Calculations on the P63mc phase of GaN incorporating 1.2×10²¹ Mn atoms per cm³ in place of 2.78% of its Ga atoms (periodic array of neutral dopants, at the undoped r2SCAN lattice, site symmetry 3m, no spin-orbit coupling) with HSE06 on r2SCAN geometries (remark: not checked against measurements) yield a theoretical mean energy of the third-lowest majority-spin Mn d level in the gap (above the valence band edge) of 1.44 eV, a theoretical bottom of the third-lowest majority-spin Mn d level in the gap (above the valence band edge) of 1.39 eV, a theoretical top of the third-lowest majority-spin Mn d level in the gap (above the valence band edge) of 1.52 eV, a filling of the third-lowest majority-spin Mn d level in the gap of 20 % and a share on Mn of the third-lowest majority-spin Mn d level in the gap of 45 %.